{"formula": "pristine TiN(100)", "case": "Ta atom (in C12H29N3Ta; bonded to 3 N, and to N of the surface) of the adsorbed product of the step Ta(NtBu)(NEt2)3 → Ta(NtBu)(NEt2)2* + NEt2*, at a coverage of 0.86/nm²", "xc": "r²SCAN on r²SCAN+rVV10 geometries", "remark": "the product may have lower forms", "initial-state Bader charge of Ta (no core hole) [e]": 2.09, "Ta Bader charge (core-hole state, incl. hole charge) [e]": 1.63, "Bader electron gain ΔN of the adsorbate in response to core ionization (overestimates the transferred charge)": 1.17}
{"formula": "baddeleyite (zirconia)", "case": "(Ta_Zr + Ca_Zr) complex, charge -1, atom: Ta with 7 O at 1.86 to 2.26 Å, part of the defect", "xc": "r2SCAN", "ground-state partial charge on tantalum from Bader analysis [e]": 2.91}